Calculated properties

amorphous HfO2 with 6.7 F per nm², F atom (bonded to N; one of 3 alike) of intact adsorbed NF3, coverage 0.84 per nm² by r2SCAN+rVV10 (remark: one small patch, and a learned potential made the glass; the surface is metastable, as it has a lower form; at best metastable, as a reacted form is lower) -> fluorine–nitrogen bond length 1.37 Å, height above the topmost non-hydrogen atom of the adsorbate-free surface -0.2 Å
hexagonal gallium(III) nitride, (Zn_Ga + F_i) complex, charge 0, C1 symmetry by HSE06 at r2SCAN's lattice (remark: the structure may be metastable in r2SCAN) -> F-N bond distance at the defect in the 72-site cell with one k-point 1.472 Å